Calculated properties

Task: estimate the HSE06, with r2SCAN's spin-orbit correction result for rhombohedral Mg2HgCdTe4 (R3m).
Answer: computed band gap in the cell 1.05 eV

Q: What does r²SCAN give for rhombohedral Ag3VO4 (R3m)?
A: The formation energy is -1.21 eV/atom.

Task: estimate the derived from ABINIT (r2SCAN) and from the RPA on formation and cohesion (on r2SCAN's orbitals) result for tetragonal InBi (P4/nmm).
Answer: excess of the RPA's formation energy over the functional's 0.04 eV per atom

Q: What does r²SCAN give for Zr2FeN (P21/m)?
A: The shear modulus is 48 GPa and the Young's modulus is 130 GPa.